With GGA-PBEsol, we obtain for ZnCdW₂O₆ in R3 (10 GPa) an a-axis lattice constant of 4.866 Å, a c-axis length of 16.08 Å, a density ρ of 9.693 g/cm3, an average nearest-neighbor distance of 2.005 Å and a mean distance d_avg of the 6 nearest atoms from the W site of 2.021 Å.
Calculations on Ga3AlB2N6 in Amm2 with rev-vdW-DF2 yield a calculated energy gap of 1.62 eV.